DFT results

AlAs$_2$Ga$_3$N$_2$(010) (No. 8), 8.9 Å thick | r²SCAN+SOC | computed E$_{gap}$: 0.53 eV